DFT (r2SCAN) predicts that Ge at the (20-21)[1-210] symmetric tilt grain boundary in hcp Ru (most stable site, one solute atom per 0.72 nm²) has a distance between the germanium solute and its closest ruthenium neighbor of 2.44 Å, a Bader charge of the Ge solute of 0.15 e and a Voronoi atomic volume of segregated Ge of 14.0 Å3.